Simulation summary

## a-Al$_{2}$O$_{3}$ with an OH site density of 7.2 sites/nm², reaction [C4H7O2]* + Mo(CO)6 → [C4H7O2]Mo(CO)5* + CO at a full inhibitor layer of butanoic acid (bound by nPrCOOH + OH* → C4H7O2* + H2O; 4.5 per nm²), 1.11 nm² cell, gas at 10 Pa
transition-state theory on ωB97M-V//r2SCAN+rVV10 results
remark: not checked against measurements; one patch of a glass that a learned potential made; the slab has a lower form; with estimated vibrations
base-10 logarithm of the per-site net rate in s⁻¹ at 150 °C, assuming no competing reactions: -13.8
base-10 logarithm of the per-site net rate in s⁻¹ at 250 °C, assuming no competing reactions: -11.2
base-10 logarithm of the per-site net rate in s⁻¹ at 350 °C, assuming no competing reactions: -9.4

## pristine Ru(0001), reaction AlMe3 → C3H8Al* + H* (by C-H scission; AlMe3 = trimethylaluminium) at a full inhibitor layer of aniline (bound by aniline → C6H6N* + ½ H2; 1.9 per nm²), 1.57 nm² cell, gas at 10 Pa
transition-state theory on rev-vdW-DF2//r2SCAN+rVV10 results
remark: not checked against measurements; an unconfirmed saddle; assumes that the H is carried off; other bonds change too; with estimated vibrations
base-10 logarithm of the per-site net rate in s⁻¹ at 150 °C, assuming no competing reactions: 4.5
base-10 logarithm of the per-site net rate in s⁻¹ at 250 °C, assuming no competing reactions: 4.4
base-10 logarithm of the per-site net rate in s⁻¹ at 350 °C, assuming no competing reactions: 4.4